Calculated properties

Formula & Space group & System & Functional & Result \\
\hline
NbAu$_3$ & P4/mmm & zinc incorporated on the gold sublattice (next to 8 Au and 4 Nb), 1 in every 24 substituted & r²SCAN+SOC & density of states within about 0.4 eV of the Fermi level 0.530 states/eV per atom \\
Al8PAs3Sb4 & R3m & Sn substituting for Sb (site 1 of 4), 25% Sn & DFT-HSE06 & computed gap between filled and empty levels 0.000 eV \\